Calculations on an O atom (bonded to 2 In and 1 Ga; 3.63 Å from the defect) at an O vacancy holding one H (charge +1; as H on metal; the missing O was bonded to 2 In and 2 Zn; nearest metals Zn at 1.9 Å, In at 2.0 Å, In at 2.4 Å, Zn at 2.5 Å and Zn at 3.8 Å) in non-crystalline InGaZnO4 with HSE06 on r2SCAN geometries (remark: such values missed their lab check; a learned potential made the glass) yield a quadrupole coupling C_Q of ¹⁷O of 4.44 MHz.
Calculations on an O atom (of a hydroxyl; neighbours Ga at 1.89 Å (which has 4 O), Zn at 2.19 Å (5 O); H at 0.966 Å; 0.97 Å from the defect) at interstitial H (charge -1; as a hydroxyl; nearest metals Ga at 2.4 Å, Zn at 2.7 Å, Ga at 2.9 Å, In at 3.1 Å and In at 3.2 Å) in amorphous InGaZnO_x (In/Ga/Zn molar ratio 1/3/2) with HSE06 on r2SCAN geometries (remark: such values missed their lab check; a learned potential made the glass; metals trap two of the electrons, and in HSE06 such forms are almost never as stable as charge +1; includes a lasting rearrangement of the glass) yield a quadrupole coupling C_Q of ¹⁷O of -7.05 MHz and a field-gradient asymmetry η of 0.68.
Calculations on an O atom (bonded to 1 Ga and 2 Zn at 1.80 to 1.89 Å) in amorphous InGaZnO_x (In/Ga/Zn molar ratio 3/1/2) (quenched structure 6, no defects) with LAK on r2SCAN geometries (remark: such values missed their lab check; a learned potential made the glass) yield a quadrupole coupling C_Q of ¹⁷O of 4.38 MHz.
With HSE06 on r2SCAN geometries, we obtain for an O atom (bonded to 2 In and 1 Zn; to 2 In and 2 Zn without the defect; 3.21 Å from the defect) at interstitial H (charge -1; as a hydroxyl; nearest metals In at 2.5 Å, Zn at 2.7 Å, In at 2.7 Å, In at 2.8 Å and Zn at 3.1 Å) in amorphous In-Ga-Zn oxide (In:Ga:Zn = 3:1:1) (remark: such values missed their lab check; a learned potential made the glass; it may ionize in a larger cell; metals trap two of the electrons, and in HSE06 such forms are almost never as stable as charge +1) a quadrupole coupling C_Q of ¹⁷O of 3.80 MHz.
With r2SCAN, we obtain for an O atom (neighbours In at 2.11 Å (which has 6 O), In at 2.12 Å (4 O), Zn at 2.13 Å (4 O), In at 2.28 Å (3 O); 3.35 Å from the defect) at an O vacancy (charge 0; the missing O was bonded to 3 In; nearest metals In at 1.3 Å, In at 1.9 Å, In at 2.5 Å, In at 3.6 Å and In at 3.6 Å) in amorphous In-Ga-Zn oxide (In:Ga:Zn = 10:1:1) (remark: such values missed their lab check; a learned potential made the glass; includes a lasting rearrangement of the glass; the sign means little, as η is near 1) a quadrupole coupling C_Q of ¹⁷O of -2.41 MHz and a field-gradient asymmetry η of 0.98.
With HSE06 on r2SCAN geometries, we obtain for an O atom (bonded to 2 Ga and 1 Zn; to 1 In, 2 Ga and 1 Zn without the defect; 3.34 Å from the defect) at interstitial H (charge +1; as a hydroxyl; nearest metals Ga at 2.4 Å, Ga at 2.4 Å, In at 2.9 Å, In at 3.1 Å and Ga at 3.1 Å) in amorphous InGaZnO_x (In/Ga/Zn molar ratio 2/2/1) (remark: such values missed their lab check; a learned potential made the glass) a quadrupole coupling C_Q of ¹⁷O of 4.59 MHz.
With LAK on r2SCAN geometries, we obtain for an O atom (bonded to 1 In, 1 Ga and 1 Zn; 3.98 Å from the defect) at an O vacancy holding one H (charge -1; as H on metal; the missing O was bonded to 1 Ga and 2 Zn; nearest metals Ga at 1.5 Å, Zn at 1.7 Å, Zn at 1.8 Å, Zn at 2.7 Å and Ga at 3.3 Å) in amorphous InGaZnO_x (In/Ga/Zn molar ratio 1/3/6) (remark: such values missed their lab check; a learned potential made the glass; metals trap two of the electrons, and in HSE06 such forms are almost never as stable as charge +1) a quadrupole coupling C_Q of ¹⁷O of 5.08 MHz.